{"compound": "Cu2GeSeTe2(100) surface", "space_group": "Imm2, No. 44", "system": "8.5 Å thin film", "method": "rVV10", "work function [eV]": 5.0}
{"compound": "SrCu2AsSb", "space_group": "P4/nmm", "system": "(100) surface, 4.4 Å film", "method": "HSEsol", "remark": "doubtful: it includes the strain energy of another functional's geometry", "surface energy [J/m²]": 0.8}
{"compound": "Al4As3Sb", "space_group": "I-42m", "method": "TASK", "calculated widest gap near the Fermi level [eV]": 2.115, "calculated gap between filled and empty levels [eV]": 2.115}
{"compound": "CaAuZn3", "space_group": "Cmcm, No. 63", "method": "vdW-DF3-opt2", "remark": "doubtful: it includes the strain energy of another functional's geometry", "formation energy [eV per atom]": -0.4}
{"compound": "MgLa7", "space_group": "Fm-3m, No. 225", "system": "neutral magnesium-on-lanthanum antisite defect (next to 12 La), in the magnesium-rich limit, using a cell of 32 atoms", "method": "r2SCAN+SOC", "formation energy [eV]": -0.1}
{"compound": "Sc4AgCu2Zn", "space_group": "R-3m, No. 166", "system": "neutral zinc-site vacancy, supercell size: 32 atoms, reference: pure elements", "method": "PBEsol", "formation energy [eV]": 1.4}
{"compound": "Ba4Mg5Y(110) surface", "space_group": "P4/mmm, No. 123", "system": "11.6 Å thin film", "method": "optB88-vdW", "calculated band gap [eV]": 0.0}
{"compound": "Sn4Ge3Si9", "space_group": "Pm, No. 6", "system": "substitutional indium on the tin site (next to 2 Si and 2 Sn), 1-in-8 replacement", "method": "PBEsol", "substitution energy [eV]": 0.4}
{"compound": "TaTiCo4Al10", "space_group": "C2/m, No. 12", "method": "EAM (force field)", "shear modulus (Hill average) [GPa]": 43.70, "Young's modulus (Hill average) [GPa]": 116.0, "highest zone-centre vibration of the computed cell [cm⁻¹]": 349.5, "Poisson's ratio (Hill average)": 0.327, "longitudinal speed of sound in a polycrystal [km/s]": 5.803, "transverse speed of sound in a polycrystal [km/s]": 2.945}
{"compound": "Ba3CaSe4", "space_group": "Cmmm, No. 65", "method": "r²SCAN", "volume [Å³ per atom]": 34}
{"compound": "Fe3GeTe2", "space_group": "P63/mmc", "system": "neutral Fe vacancy (10-fold site), 36-atom cell, from the pure elements", "method": "PET-OMat-S (machine-learned potential)", "remark": "doubtful: it includes the strain energy of another functional's geometry", "formation energy [eV]": 0.5}
{"compound": "Cd3MgZn2Se5Te", "space_group": "Cm, No. 8", "method": "r²SCAN", "calculated band gap [eV]": 1.4}
{"compound": "UPdSb2", "space_group": "P4/nmm", "method": "PBEsol+SOC", "density of states within about 0.4 eV of the Fermi level [states/eV per atom]": 1.460, "largest spin moment on one atom [μB]": 1.424, "largest orbital moment on one atom, in size [μB]": 2.459}
{"compound": "Sc8SnBi3", "space_group": "I4mm", "method": "PBEsol", "volume [Å³ per atom]": 24}
{"compound": "AuAl", "space_group": "P-6m2", "method": "optB88-vdW", "density of states within about 0.4 eV of the Fermi level [states/eV per atom]": 0.276}
{"compound": "Ca3InN3(001) surface", "space_group": "Cmcm, No. 63", "system": "10.0 Å thin film", "method": "r²SCAN", "electron affinity [eV]": 3.0}
{"compound": "InGa3As3Sb", "space_group": "Pm, No. 6", "system": "neutral arsenic-site vacancy (next to 3 Ga and 1 In), supercell size: 32 atoms, reference: pure elements", "method": "PBEsol", "formation energy [eV]": 2.5}
{"compound": "GaAlS3", "space_group": "Pnma, No. 62", "method": "PET-OMat-S (machine-learned potential)", "shear modulus (Hill average) [GPa]": 23.10, "Young's modulus (Hill average) [GPa]": 58.13, "Poisson's ratio (Hill average)": 0.258, "longitudinal speed of sound in a polycrystal [km/s]": 4.878, "transverse speed of sound in a polycrystal [km/s]": 2.784, "elastic Debye temperature [K]": 331.3}
{"compound": "Zr2NbIn", "system": "(110) film, about 12 Å thick, with Al for the outermost In", "method": "HSE06", "density of states within about 0.2 eV of the Fermi level [states/eV per atom]": 0.863}
{"compound": "LaAgIn5", "space_group": "P4/mmm, No. 123", "method": "r²SCAN", "density of states within about 0.4 eV of the Fermi level [states/eV per atom]": 0.424}
{"compound": "Cu3P2O8", "space_group": "R3, No. 146", "system": "substitutional germanium on the phosphorus site (site 2 of 2), 1-in-4 replacement", "method": "r²SCAN", "remark": "not the ground state; doubtful", "net spin moment of the cell [μB]": 5}
{"compound": "ZrCoNiZn", "space_group": "F-43m, No. 216", "system": "neutral cobalt-on-nickel antisite defect, supercell size: 32 atoms, reference: pure elements", "method": "r²SCAN", "remark": "doubtful: it includes the strain energy of another functional's geometry", "formation energy [eV]": -1.3}
{"compound": "Ta8Co", "space_group": "I4/mmm, No. 139", "method": "PBEsol", "elastic constant C33 [GPa]": 295.7, "elastic constant C44 [GPa]": 67.49, "Poisson's ratio (Hill average)": 0.349, "longitudinal speed of sound in a polycrystal [km/s]": 4.313, "transverse speed of sound in a polycrystal [km/s]": 2.079, "elastic Debye temperature [K]": 271.8}
{"compound": "Fe4Co3(10-11) surface", "space_group": "R-3m, No. 166", "system": "10.1 Å thin film", "method": "r²SCAN", "surface energy [J/m²]": 3.0}
{"compound": "CaAu2GaAl", "space_group": "P4/nmm", "method": "PBEsol", "lowest optical phonon at the zone centre (negative if imaginary) [cm⁻¹]": 40.89}
{"compound": "YGe", "space_group": "C2/c, No. 15", "system": "neutral carbon interstitial defect, in the germanium-rich limit, using a cell of 32 atoms", "method": "r²SCAN", "formation energy [eV]": 1.8}
{"compound": "Na4TcO5", "space_group": "I4, No. 79", "system": "substitutional manganese on the sodium site, 1-in-12 replacement", "method": "r²SCAN", "largest spin moment on one atom [μB]": 3.344}
{"compound": "TiRu3O8", "space_group": "P2/m, No. 10", "system": "neutral oxygen-site vacancy (site 1 of 4), 48-atom host supercell", "method": "HSE06", "density of states within about 0.4 eV of the Fermi level [states/eV per atom]": 0.229}
{"compound": "V2Pt2SSe7", "space_group": "Pm", "system": "I substituting for Se (site 2 of 7), 1 in 14", "method": "rVV10", "density of states within about 0.4 eV of the Fermi level [states/eV per atom]": 0.423, "spin polarisation near the Fermi level [%]": 45.73, "net spin moment of the cell [μB]": 4.707, "largest spin moment on one atom [μB]": 1.256}
{"compound": "CaFePN", "space_group": "P4/nmm, No. 129", "method": "r²SCAN", "lowest optical phonon at the zone centre (negative if imaginary) [cm⁻¹]": 160.8}
{"compound": "BaYB12", "space_group": "Fm-3m, No. 225", "system": "neutral interstitial yttrium, 56-atom host supercell", "method": "LDA", "density of states within about 0.4 eV of the Fermi level [states/eV per atom]": 0.126}
{"compound": "SnSi3CGe3", "space_group": "Pmm2, No. 25", "system": "substitutional phosphorus on the carbon site, 1-in-4 replacement", "method": "r²SCAN", "density of states within about 0.4 eV of the Fermi level [states/eV per atom]": 0.119}